Calculated properties

- Ti3VC2P2 [P3m1]: HSE06 density of states within about 0.4 eV of the Fermi energy 0.337 states/eV per atom
- Mg3AuCa [No. 107]: r²SCAN cell volume per atom 24.7 Å3/atom